{"compound": "ZnBa2O3", "space_group": "No. 164", "method": "rMS-RPBEl", "electron band mass [m_e]": 0.38}
{"compound": "ordered GeSe0.5Te0.5", "system": "two-dimensional (2D) nanosheet, -1.5% uniaxial strain along the shortest lattice vector", "method": "evGW0@r2SCAN", "calculated band gap Eg [eV]": 0.94}